DFT results

At the PBEsol level, tetragonal SrCoSi₆ [P4/mmm, #123] shows a formation energy per atom of -0.27 eV atom⁻¹.